First-principles data

Ba4Zn2O [P4/mmm], (001)-oriented surface
functional: r2SCAN
remark: on the BaO side of (001), N next to Ba, H to O
energy of NH3's fragments side by side in r2SCAN: -0.66 eV